First-principles data

Q: What does DFT (PBEsol) give for the (11-20) face of chromium manganese telluride CrMnTe2 (space group R3m) (6.6 Å thin film) (remark: doubtful: it includes the strain energy of another functional's geometry)?
A: The surface energy is 0.40 J/m2.

Q: What does PET-OMAD-S (machine-learned potential) give for AlB2-type TiB2(11-20) surface (7.5 Å thin film)?
A: The surface energy is 4.04 J/m2.

Task: estimate the revTPSS result for an ultrathin sheet of As2S3.
Answer: ionization potential 5.83 eV

Q: What does r2SCAN meta-GGA give for Ga4P2AsSb(11-20) surface (space group R3m) (8.1 Å thin film)?
A: The E_vac − E_CBM is 3.96 eV.

Task: estimate the vdW-DF-C09 result for intermetallic W5Mo2(1 1 0) surface (space group C2/m) (12.9 Å thin film).
Answer: calculated band-gap energy 0.00 eV

Q: What does DFT-LDA give for the (100) surface of Zn5Se4Te (space group I-4m2) (6.2 Å film)?
A: The calculated band-gap energy is 1.70 eV.

Q: What does PBEsol+D3(BJ) give for MgSiAs2(11-20) surface (space group P3m1) (8.0 Å thin film)?
A: The E_vac − E_CBM is 4.31 eV.

Task: estimate the DFT-LDA result for a neutral silicon-site vacancy in willemite-II Si3N4 (periodic cell with 28 atoms).
Answer: net μ_spin per cell 4 Bohr magnetons and largest atomic spin magnetic moment 0.601 Bohr magnetons

Q: What does DFT (PBE) give for a (11-20)-cut slab of intermetallic YGa2 (~8 Å thick)?
A: The electron work function is 4.28 eV.

Task: estimate the PBE+D3 result for InBAs2 (space group P3m1).
Answer: density of states N(E) averaged over approximately E_F ± 0.4 eV 0.179 states/eV per atom

Task: estimate the DFT (PBEsol) result for the (1 1 0) face of gallium arsenide GaAs (8.0 Å thin film).
Answer: ionization potential 4.96 eV
In the lab, it shows an ionisation energy of 5.5 eV (zinc blende, single crystal, (110) face, cleaved in UHV).

Task: estimate the WC result for intermetallic TiAl4(1 1 0) surface (space group C2/m) (9.0 Å thin film).
Answer: density of states N(E) averaged over approximately E_F ± 0.2 eV 0.672 states/eV per atom